Task: estimate the r²SCAN result for polar orthorhombic (Pca21) Hf0.5Zr0.5O2 with Y on 6.25% of the cation sites and compensating vacancies on 1.56% of the O sites (clamped to the polar phase's (111) plane at -2% biaxial strain, in its own lowest orientation, one quasi-random Hf15Zr15Y2O63 cell) (remark: not checked against measurements).
Answer: calculated E$_g$ (counting any defect levels) 3.85 eV

Q: What does r2SCAN+rVV10 give for an anatase cell of 8 TiO$_2$ units in which indium replaces 1 of the titanium atoms and fluorine replaces 1 of the oxygen atoms (lowest arrangement found, stress-free, space group Cmm2) (remark: not checked against measurements)?
A: The calculated E$_g$ is 2.50 eV.

Task: estimate the r²SCAN result for (Al, Ta) co-doped monoclinic Hf$_{0.5}$Zr$_{0.5}$O$_2$ (P21/c) with 12.5% Al and 12.5% Ta on the cation sites (σ = 0, single SQS configuration, Hf$_{12}$Zr$_{12}$Al$_4$Ta$_4$O$_{64}$) (remark: not checked against measurements).
Answer: calculated E$_g$ (counting any defect levels) 3.94 eV

Q: What does r2SCAN+rVV10 give for layered hexagonal (held flat) AlN with Sc on 16.7% of the cation sites (clamped to the wurtzite phase's (0001) plane at +2% biaxial strain, one quasi-random Al40Sc8N48 cell) (remark: the same calculation in HSE06 missed its lab check)?
A: The calculated E$_g$ (counting any defect levels) is 2.39 eV.

Q: What does HSE06 on r2SCAN+rVV10 geometries give for monoclinic P21/c Hf$_{0.5}$Zr$_{0.5}$O$_2$ with uncompensated V_O on 1.56% of the O sites (on a (001) polar-phase template at -2% epitaxial strain, in its own energetically favored orientation, one Hf$_{16}$Zr$_{16}$O$_{63}$ quasirandom configuration) (remark: not checked against measurements)?
A: The calculated E$_g$ (counting any defect levels) is 2.40 eV.

Q: What does DFT-LDA give for w-GaN:Sc with Sc at 25% of cation sites ((0001) layer biaxially strained by -3%, one Ga$_{36}$Sc$_{12}$N$_{48}$ quasirandom cell, no configurational averaging) (remark: the same calculation in HSE06 missed its lab check)?
A: The calculated E$_g$ (counting any defect levels) is 2.77 eV.

Task: estimate the HSE result for wurtzite ZnO doped with Si (4.17% of cation sites), charge-compensated by cation vacancies (4.17% of cation sites) (σ = 0, single SQS configuration, Zn$_{44}$Si$_2$O$_{48}$) (remark: this method missed its lab check).
Answer: calculated E$_g$ (counting any defect levels) 2.39 eV

Task: estimate the HSE06 on r2SCAN+rVV10 geometries result for Hf$_{0.5}$Zr$_{0.5}$O$_2$:Ce (Pca2₁, Ce on 6.25% of cation sites) ((111) film, -2% biaxial strain, one Hf$_{15}$Zr$_{15}$Ce$_2$O$_{64}$ SQS, lowest-barrier unconstrained switching path found, 32 f.u.).
Answer: calculated E$_g$ (at the transition state) 4.02 eV

Task: estimate the HSE06 on r2SCAN+rVV10 geometries result for (Sr, F)-codoped TiO$_2$ in the α-PbO$_2$ structure (1 Sr_Ti + 2 F_O in 16 f.u.) (most favorable arrangement found, C2 symmetry, no external stress) (remark: not checked against measurements; the α-PbO2-type cell is partly reconstructed; the α-PbO2-type cell's phonons weren't tested).
Answer: calculated E$_g$ 4.27 eV

Task: estimate the r²SCAN result for layered hexagonal (held flat) AlN with Gd on 16.7% of the cation sites (clamped to the wurtzite phase's (0001) plane at +2% biaxial strain, one quasi-random Al40Gd8N48 cell) (remark: the same calculation in HSE06 missed its lab check; 4f levels left out).
Answer: calculated E$_g$ (counting any defect levels) 2.30 eV

Task: estimate the HSE06 on r2SCAN+rVV10 geometries result for Ba-doped monoclinic Hf$_{0.5}$Zr$_{0.5}$O$_2$ (P21/c) with Ba on 3.12% of cation sites and charge-compensating vacancies on 1.56% of O sites (σ = 0, single SQS configuration, Zr$_{16}$Hf$_{15}$BaO$_{63}$) (remark: not checked against measurements).
Answer: calculated E$_g$ (counting any defect levels) 5.37 eV

Q: What does HSE06 on r2SCAN+rVV10 geometries give for baddeleyite-type TiO2 with 4 Hf for Ti in 8 formula units (one SQS supercell relaxed to zero stress, P1 symmetry) (remark: not checked against measurements; functionals give different forms of the baddeleyite-type cell; the baddeleyite-type cell's phonons weren't tested)?
A: The calculated E$_g$ is 4.62 eV.

Q: What does HSE06 on r2SCAN+rVV10 geometries give for monoclinic (P21/c) Hf0.5Zr0.5O2 with Be on 9.38% of the cation sites and compensating vacancies on 4.69% of the O sites (stress-free, one quasi-random Zr15Hf14Be3O61 cell) (remark: not checked against measurements)?
A: The calculated E$_g$ (counting any defect levels) is 5.12 eV.

Task: estimate the HSE result for (La,Ge):Hf$_{0.5}$Zr$_{0.5}$O$_2$, tetragonal P42/nmc, 12.5% La plus 6.25% Ge cation-site substitution with compensating vacancies on 3.12% of O sites (σ = 0, single SQS configuration, Hf$_{13}$Zr$_{13}$La$_4$Ge$_2$O$_{62}$) (remark: not checked against measurements; the tetragonal cell is distorted, and is tetragonal only on average).
Answer: calculated E$_g$ (counting any defect levels) 5.38 eV

Task: estimate the r²SCAN result for In-substituted Pbca Hf$_{0.5}$Zr$_{0.5}$O$_2$ (antipolar orthorhombic), In/(all cations) = 18.8%, compensating O vacancy site fraction = 4.69% (σ = 0, single SQS configuration, Hf$_{13}$Zr$_{13}$In$_6$O$_{61}$) (remark: not checked against measurements).
Answer: calculated E$_g$ (counting any defect levels) 3.35 eV

Q: What does HSE give for tetragonal (P42/nmc) Hf0.5Zr0.5O2 with Si on 18.8% of the cation sites (stress-free, one quasi-random Hf13Zr13Si6O64 cell) (remark: not checked against measurements; the tetragonal cell is distorted, and is tetragonal only on average)?
A: The calculated E$_g$ (counting any defect levels) is 5.60 eV.

Q: What does r2SCAN+rVV10 give for Mn-doped, O-deficient tetragonal ZrO$_2$ (P42/nmc) with Mn on 3.12% of cation sites and compensating vacancies on 1.56% of O sites (σ = 0, single SQS configuration, Zr$_{31}$MnO$_{63}$) (remark: not checked against measurements)?
A: The calculated E$_g$ (counting any defect levels) is 2.63 eV.

Task: estimate the r2SCAN+rVV10 result for rutile TiO2 with 1 Ba for Ti and 1 O vacancy in 8 formula units (lowest arrangement found, stress-free, space group Cm) (remark: not checked against measurements; the rutile cell is partly reconstructed).
Answer: calculated E$_g$ 2.89 eV

Task: estimate the DFT-LDA result for Mo-doped t-HfO$_2$ (P42/nmc) with 6.25% of cation sites substituted and 3.12% of cation sites vacant for charge compensation (σ = 0, single SQS configuration, Hf$_{29}$Mo$_2$O$_{64}$) (remark: not checked against measurements; the tetragonal cell is distorted, and is tetragonal only on average).
Answer: calculated E$_g$ (counting any defect levels) 2.02 eV

Q: What does HSE06 on r2SCAN+rVV10 geometries give for o-ZrO$_2$ (Pca2₁, polar) with 4.69% of O sites vacant and uncompensated (Zr$_{32}$O$_{61}$ cell at zero stress, most favorable ferroelectric switching path found without constraints in 32 formula units) (remark: the saddle is unconfirmed)?
A: The calculated E$_g$ (at the transition state) is 1.90 eV.

Task: estimate the GGA-PBEsol result for Mg and W co-doped wurtzite GaN (37.5% and 12.5% of cation sites, respectively) (σ = 0, single SQS configuration, Ga$_{24}$Mg$_{18}$W$_6$N$_{48}$) (remark: the same calculation in HSE06 missed its lab check).
Answer: calculated E$_g$ (counting any defect levels) 0.18 eV

Q: What does HSE06 on r2SCAN+rVV10 geometries give for zb-AlN:Mg,Ta with Mg on 4.17% and Ta on 2.08% of cation sites (σ = 0, single SQS configuration, Al$_{45}$Mg$_2$TaN$_{48}$) (remark: this method missed its lab check)?
A: The calculated E$_g$ (counting any defect levels) is 3.28 eV.

Q: What does r2SCAN+rVV10 give for polar orthorhombic (Pca21) ZrO2 with Be on 9.38% of the cation sites and compensating vacancies on 4.69% of the O sites (stress-free, one quasi-random Zr29Be3O61 cell) (remark: not checked against measurements; a more distorted form of the stress-free polar phase is lower)?
A: The calculated E$_g$ (counting any defect levels) is 4.17 eV.

Task: estimate the GGA-PBEsol result for polar orthorhombic (Pca21) ZrO2 with Sc on 6.25% of the cation sites and Ta on 6.25% of the cation sites (stress-free, one quasi-random Zr28Sc2Ta2O64 cell) (remark: not checked against measurements).
Answer: calculated E$_g$ (counting any defect levels) 3.64 eV

Q: What does HSE06 on r2SCAN+rVV10 geometries give for a parallel bilayer of GaS on H-MoTe2 in AbA BccB stacking (site order bottom to top, uppercase = anion, coherently strained layers) (remark: not checked against measurements)?
A: The calculated E$_g$ is 1.47 eV.

Task: estimate the HSE06 on r2SCAN+rVV10 geometries result for monoclinic (P21/c) Hf0.5Zr0.5O2 with Y on 12.5% of the cation sites and Nb on 12.5% of the cation sites (stress-free, one quasi-random Hf12Zr12Y4Nb4O64 cell) (remark: not checked against measurements).
Answer: calculated E$_g$ (counting any defect levels) 4.38 eV

Q: What does HSE give for polar orthorhombic (space group No. 29) HfO$_2$ with Zr on 25% of cation sites, the dopants arranged to fill adjacent cation planes normal to c in turn (Hf$_{24}$Zr$_8$O$_{64}$ periodic cell, no epitaxial constraint, relaxed lattice)?
A: The calculated E$_g$ (counting any defect levels) is 5.76 eV.

Q: What does HSE06 on r2SCAN+rVV10 geometries give for cubic rocksalt (B1) AlN with 8.33% scandium substitution on the cation sublattice (σ = 0, single SQS configuration, Al$_{44}$Sc$_4$N$_{48}$) (remark: this method missed its lab check)?
A: The calculated E$_g$ (counting any defect levels) is 4.03 eV.

Q: What does r2SCAN+rVV10 give for w-BN with a 180° domain wall on (10$\bar{1}$0) (IDB* boundary on {10-10}, +4% equibiaxial strain ⊥ c) (remark: not checked against measurements; small changes of the gap are unreliable)?
A: The calculated E$_g$ (of a single domain, on the supercell's k-mesh) is 6.05 eV, the calculated E$_g$ (with the walls, on the supercell's k-mesh) is 5.93 eV, the valence-band edge shift with respect to the single domain is 0.01 eV and the ΔE$_{CBM}$ (vs. single domain) is -0.10 eV.

Task: estimate the GGA-PBEsol result for polar orthorhombic (Pca21) ZrO2 with Sr on 3.12% of the cation sites and compensating vacancies on 1.56% of the O sites (clamped to the polar phase's (111) plane at +2% biaxial strain, in its own lowest orientation, one quasi-random Zr31SrO63 cell) (remark: not checked against measurements).
Answer: calculated E$_g$ (counting any defect levels) 3.52 eV

Task: estimate the HSE06 on r2SCAN+rVV10 geometries result for layered hexagonal (held flat) AlN with Si on 12.5% of the cation sites and compensating vacancies on 4.17% of the cation sites (stress-free, one quasi-random Al40Si6N48 cell) (remark: this method missed its lab check).
Answer: calculated E$_g$ (counting any defect levels) 4.52 eV

Q: What does GGA-PBEsol give for monoclinic (P21/c) ZrO2 with In on 12.5% of the cation sites and Nb on 12.5% of the cation sites (stress-free, one quasi-random Zr24In4Nb4O64 cell) (remark: not checked against measurements)?
A: The calculated E$_g$ (counting any defect levels) is 2.88 eV.